TlCuO (P2_1/m) / DFT (r2SCAN) / volume per atom: 19.3 Å^3/atom
Cs2MoAs2 (R-3) / DFT (r2SCAN) / solar absorptance α_s (flat surface): 68 % / visible light transmission (VLT) at 200 nm film thickness: 1 % / ratio of the second-largest to the largest principal plasma energy: 0.29 / reflectance at 555 nm: 33 % / negative of the ratio of the real to the imaginary part of the permittivity at 555 nm: 0.00 / reflectance difference between polarizations at 555 nm: 4 points
Ag2ZrBr6 (R-3) / hybrid DFT (HSE06) / calculated band gap E_g: 2.94 eV
SrIn6 (R-3m) / DFT (r2SCAN) / ΔH_f: -0.28 eV atom⁻¹
YBi2O4Br (P4/mmm) / DFT (r2SCAN) / density ρ: 7.76 g/cm^3 / E_hull (compound itself excluded from the hull): -73 meV atom⁻¹ / energy of cohesion: 4.85 eV atom⁻¹
Si2H(OH) (Cm) / hybrid DFT (HSE06) / calculated smallest direct gap: 2.01 eV
BaIrSi3 (I4mm) / DFT (r2SCAN) / calculated band gap E_g: 0.00 eV
β-PdBi2 / r2SCAN, from the Fermi surface / mean intraband plasma frequency: 6.27 eV
MoBe2C2 (P6_3/mmc) / DFT (r2SCAN) / density ρ: 5.68 g/cm^3 / energy of cohesion: 5.93 eV atom⁻¹ / DOS at the Fermi level: 0.009 per eV per atom
SrSn(CO3)2 (R3m) / DFT (r2SCAN) / ΔH_f: -1.87 eV atom⁻¹
La3Be2Ga3WO14 (P321) / DFT-PBEsol / magnetic moment per atom: 0.00 Bohr magnetons per atom
Ba2Pt4Sb2S (P-3m1) / DFT-PBEsol / ΔH_f: -0.89 eV atom⁻¹
YAgTe2 (P-42_1m) / HSE06+D3 / calculated band gap E_g: 1.38 eV
LaBe2Si2 (I4/mmm) / PBEsol with the coupling to phonons / Sommerfeld coefficient: 8.12 mJ/(mol K²)
Li3Bi2ScS6 (P-3m1) / DFT (r2SCAN) / ΔH_f: -1.22 eV atom⁻¹
BaSnF5 (I4/mmm) / DFT (r2SCAN) / volume per atom: 19.1 Å^3/atom